Computed values

We ran HSE06 ΔSCF on r²SCAN+rVV10 geometries on a surface Ga atom (bonded to 3 O, and to Br of the adsorbate; 0.1 Å below the adsorbate-free surface's top heavy atom; Ga-O 1.81 to 1.87 Å, Ga-adsorbate Br 2.41 Å) beside reacted HBr (split into Br (on Ga) and H (on O)) on β-Ga<sub>2</sub>O<sub>3</sub> (010) surface without adsorbates (areal coverage of 0.73 per square nanometer) (remark: its lab check passed, but had no case like this; the surface is metastable, as it has a lower form; other products may be lower) and found that its Ga 2p3/2 CLS relative to the substrate component is 0.90 eV. We ran HSE06 ΔSCF on r²SCAN+rVV10 geometries on a surface Ga atom (bonded to 3 As, and to O of the adsorbate; 0.5 Å below the adsorbate-free surface's top heavy atom; one of 2 alike) beside intact adsorbed Si(OEt)4 on clean GaAs(110) slab (areal coverage of 0.74 per square nanometer) (remark: its lab check passed, but had no case like this) and found that its Ga 2p3/2 CLS relative to the substrate component is 0.29 eV.